Calculations on a regular Si atom (as a self-trapping site) near the interface of SiO2 on Si(001) (model 3) (4.1 Å into the amorphous SiO2 from interface 2, at a site bonded to 4 O, Fermi level at the VBM of Si) with DFT (r2SCAN) (remark: one site in one model; not checked against measurements) yield a formation energy relative to the as-built neutral site at charge 0 of 0.00 eV.
Calculations on a regular O atom (as a self-trapping site) near the interface of amorphous HfO2 on amorphous SiO2 (0.6 Å into the amorphous HfO2 from interface 2, at a site bonded to 1 Hf + 1 Si, Fermi level at the VBM of amorphous HfO2) with HISS (remark: one site in one model; not checked against measurements) yield a formation energy relative to the as-built neutral site at charge +1 of -0.66 eV and a formation energy relative to the as-built neutral site at charge 0 of 0.00 eV.